Simulation summary

* monoclinic HfO2 in P21/c, S-Sn pair (SO–SnHf), charge -1, spin 1/2, on the O site with 3 Hf at a mean 2.08 Å, about C1 symmetry, nucleus: O with 2 Hf at 2.01 to 2.09 Å and 1 Sn at 2.04 Å, 2.04 Å from the atom with the most spin: DD-PBE0 on HSE06 geometries (remark: this charge is never the stable one) a_iso(¹⁷O) -42.3 MHz, anisotropic ¹⁷O hyperfine coupling constant b (A∥ = a + 2b) -6.37 MHz, oxygen-17 quadrupole coupling constant (QCC) -2.02 MHz, site spin magnetisation (Voronoi-cell integration) 0.041 electrons
* m-ZrO2, C-N pair (CO–NO), charge 0, spin 1/2, on the O site with 4 Zr at a mean 2.21 Å and the O site with 3 Zr at a mean 2.09 Å, about C1 symmetry, nucleus: O with 3 Zr at 2.06 to 2.14 Å, 4.95 Å from the atom with the most spin: HSE06 (remark: this charge is never the stable one) a_iso(¹⁷O) -10.7 MHz, anisotropic ¹⁷O hyperfine coupling constant b (A∥ = a + 2b) -1.56 MHz, oxygen-17 quadrupole coupling constant (QCC) -0.94 MHz, asymmetry of the EFG tensor 0.28, site spin magnetisation (Voronoi-cell integration) 0.010 electrons, local s-channel spin population (PAW-sphere projection) 0.001 electrons
* θ-Al2O3, vacancy-H pair (V_Al–H_i), charge +1, spin 3/2, on the Al site with 4 O at a mean 1.77 Å, about Cs symmetry, nucleus: O with 2 Al at 1.91 Å, with the most spin: r²SCAN on HSE06 geometries (remark: in a test radical the isotropic part was over 25% off the all-electron value) a_iso(¹⁷O) -34.2 MHz, anisotropic ¹⁷O hyperfine coupling constant b (A∥ = a + 2b) -42.9 MHz